{"compound": "bare (111) face of copper", "system": "(benzene)(1,3-cyclohexadiene)ruthenium adsorbed on a full inhibitor layer of aniline (bound by aniline → C6H6N* + ½ H2; 5.4 per nm²), less one molecule per cell,, 1.48 nm² periodic slab model", "method": "r²SCAN+rVV10", "shortest distance from the molecule's H to an inhibitor's C [Å]": 2.65, "height of the precursor's Ru above the undisturbed layer's top heavy atom [Å]": 3.3, "net Bader charge of the adsorbed molecule [e]": 0.01}